DFT results

Formula, System, Method, Remark, Electron Schottky barrier height with polarization pointing away from the interface [eV], Φ_n (P pointing toward the interface) [eV], p-type Schottky barrier with polarisation pointing away from the interface [eV], Hole injection barrier at the electrode to which the polarization points [eV]
"capacitor at V = 0 (film: wurtzite AlN (0001), both electrodes: TaC (111) with Ta termination)", "8 cation planes thick, rock-salt TaC strained to fit the film, abrupt single-domain model", self-consistent HSE06 on r2SCAN+rVV10 geometries, the same calculation in HSE06 missed its lab check; a hybrid is unreliable in the metal, 3.05, 1.88, 2.60, 3.77